hydroxylated m-HfO2(-111) (2.3 terminal OH and 2.3 μ-OH per nm²), band of the symmetric C-H stretch of CH3 bonded to Si (3 modes per cell) at the reacting site after the step O-H* + SiMe3(NMe2) → O-SiMe3* + HNMe2, 1.3 nm² cell by r2SCAN+rVV10 (remark: such values missed their lab check in r2SCAN+rVV10; the product may have lower forms) => harmonic freq. (intensity-weighted avg.) 2999 cm⁻¹, Morse estimate of the anharmonic vibrational wave number 2872 cm⁻¹, harmonic wavenumber with deuterium substituted for hydrogen 2156 cm⁻¹
bare Mo(110), reaction MoCl5 → MoCl4* + Cl* at a full inhibitor layer of ethanethiol (bound by EtSH → C2H5S* + ½ H2; 5.9 per nm²), less one molecule per cell,, 1.54 nm² cell by rev-vdW-DF2//r2SCAN+rVV10 (remark: not checked against measurements; an unconfirmed saddle; the inhibitors move aside, over an unknown barrier) => energy of the transition state with respect to the separated reactants -3.28 eV, ETS − EIS, with the adsorbed state as initial state (IS) 0.10 eV
gas-phase reaction CH3NH2 → CH3 + NH2 by RPBE//PBE0-D3(BJ) => reaction enthalpy at 298 K 323.7 kJ/mol
amorphous Si3N4 with 4.3×10¹⁴ cm⁻² NH2 and 4.3×10¹⁴ cm⁻² NH, reaction N-H* + Si(nPr)(OMe)3 → N-Si(nPr)(OMe)2* + MeOH (Si(nPr)(OMe)3 = trimethoxy(propyl)silane), 1.16 nm² cell by r2SCAN+rVV10 (remark: one patch of a glass that a learned potential made; the slab has a lower form) => Bader net atomic charge of the reacting N at the saddle point -1.78 e, Bader net atomic charge of the reacting H at the saddle point 0.52 e, Bader net atomic charge of the reacting Si at the saddle point 3.17 e, Bader net atomic charge of the reacting O at the saddle point -1.24 e
an adlayer of CH3CH(CH2)CH3 on Al-terminated Al3Ta(110), 1.4 nm² cell by rev-vdW-DF2 (remark: not checked against measurements) => mean energy of formation per adsorbate from CH4(g) and H2(g) at 5.0 per nm² 2.43 eV, mean energy of formation per adsorbate from CH4(g) and H2(g) at 5.7 per nm² 2.81 eV
CH3CHCHC(ads) → CH2CHCHC(ads) + H(ads) on the Rh(211) surface by optB88-vdW//rev-vdW-DF2 (remark: not checked against measurements) => reaction energy with each species adsorbed separately -0.38 eV
reaction AlH(CH3)2(g) + SiHCl3(g) → Al(SiCl3)(CH3)2(g) + H2(g) by transition-state theory with Eckart tunneling on CCSD(T)//ωB97X-D3(BJ) (remark: not checked against measurements) => log10 rate constant (cm3 molecule-1 s-1, 100 °C, high-P limit) -29.3, log10 rate constant (cm3 molecule-1 s-1, 200 °C, high-P limit) -26.3, log10 rate constant (cm3 molecule-1 s-1, 300 °C, high-P limit) -24.3, log10 rate constant (cm3 molecule-1 s-1, 400 °C, high-P limit) -22.8
silicon–indium neutral-atom pair in isolation, lowest electronic state found, relative to the separate atoms by scalar-relativistic LDA (remark: not checked against measurements) => interaction potential at an internuclear distance of 0.25 Å 7402.3 eV, interaction potential at an internuclear distance of 0.3 Å 4917.2 eV, interaction potential at an internuclear distance of 0.35 Å 3421.0 eV, interaction potential at an internuclear distance of 0.4 Å 2408.2 eV, interaction potential at an internuclear distance of 0.45 Å 1730.0 eV, interaction potential at an internuclear distance of 0.5 Å 1273.6 eV